Simulation summary

Zr4Sc in I4/m by r2SCAN+SOC -> calculated band gap Eg 0.00 eV
Ga2ZnY in P4/mmm by HSE06 -> minimum optical phonon frequency ω_min at the Γ point (imaginary modes negative) 77.53 cm^-1